First-principles data

PBEsol on HSE06 geometries predicts that a F atom occupying an O lattice site (F_O) in monoclinic zirconia (charge 0, spin 1/2, on the O site with 3 Zr at a mean 2.09 Å, about C1 symmetry, nucleus: Zr with 7 O at 2.06 to 2.25 Å, 3.41 Å from the atom with the most spin) (remark: hardly checked against measurements for such a metal; the orbital term is left out, and may be large; the isotropic part lacks core polarization) has a Zr-91 spin-dipolar hyperfine constant A_dip (A∥ = A_iso + 2A_dip) of 1.48 MHz.

scalar-relativistic r2SCAN gives an isolated pair of neutral Ca and Ru atoms (lowest electronic state found, spin-unrestricted) a spin-squared expectation value ⟨S²⟩ at 0.25 Å of 2.06, a spin-squared expectation value ⟨S²⟩ at 0.3 Å of 2.01, a spin-squared expectation value ⟨S²⟩ at 0.35 Å of 6.01, a spin-squared expectation value ⟨S²⟩ at 0.4 Å of 2.01, a spin-squared expectation value ⟨S²⟩ at 0.45 Å of 0.00 and a spin-squared expectation value ⟨S²⟩ at 0.5 Å of 0.00.

harmonic transition-state theory on optB88-vdW//rev-vdW-DF2 predicts that the elementary step Mo(NH2)Cl* → MoCl* + NH2* on the Mo/N termination of β-Mo2N(001) (remark: the same calculation in rev-vdW-DF2 missed its lab check on barriers) has a log10(k_rev/s⁻¹) at 300 °C, per site at unit coverages of 8.9.

rev-vdW-DF2//r2SCAN+rVV10 predicts that the reaction Ru(EtCp)* + H2 → RuH* + EtCpH on methylated amorphous SiO2 (a model of SiOCH), with 2.8 Si-CH3 and 1.4 OH per nm², carrying the product of O-H* + Ru(EtCp)2 → O-Ru(EtCp)* + EtCpH (1.45 nm² cell) (remark: not checked against measurements; a lower path may exist; a spin crossing wasn't calculated; one patch of a glass that a learned potential made; the precursor's own reaction is doubtful; the slab may have a lower form) has a reaction barrier from the adsorbed state of 1.78 eV and a transition-state energy relative to the separated reactants of 1.35 eV.

transition-state theory on r2SCAN+rVV10 predicts that a single Cu adatom on the W(110) surface alloy with 25 at.% Ge in the outermost layer (remark: not checked against measurements; the added element's arrangement is assumed; the prefactor is assumed, and may be tenfold off) has a site-exchange rate per path with a top-layer atom, 25 °C of 190000 s⁻¹, a site-exchange rate per path with a top-layer atom, 100 °C of 4.8e+06 s⁻¹, a site-exchange rate per path with a top-layer atom, 250 °C of 1.9e+08 s⁻¹ and a site-exchange rate per path with a top-layer atom, 400 °C of 1.5e+09 s⁻¹.

LAK on r2SCAN geometries predicts that an O atom (bonded to 2 Ga and 1 Zn; 2.91 Å from the defect) at an O vacancy (charge 0; the missing O was bonded to 2 Ga and 1 Zn; nearest metals Ga at 1.5 Å, Ga at 1.6 Å, Zn at 1.9 Å, Zn at 3.1 Å and Ga at 3.7 Å) in low-density amorphous InGaZnO4 (5.24 g/cm³) (remark: such values missed their lab check; a learned potential made the glass) has a ¹⁷O QCC (C_Q) of 5.09 MHz.

RPBE//rev-vdW-DF2 gives cyclo[CCHCHCHCH](ads) on IrAl(110), Al/Ir-terminated (remark: the same calculation in rev-vdW-DF2 missed its lab check) a formation energy (reference species: CH4(g), H2(g)) of 7.21 eV.

harmonic transition-state theory on RPBE//rev-vdW-DF2 gives SiCl3OC(CH3)(CHC(CH3)(O))(a) → SiCl2OC(CH3)(CHC(CH3)(O))(a) + Cl(a) on CoSi (100) with Co/Si termination a log10(k_rev/s⁻¹) at 300 °C, per site at unit coverages of -4.2 and a log10 of the reaction probability per incident gas molecule at 300 °C of -13.1.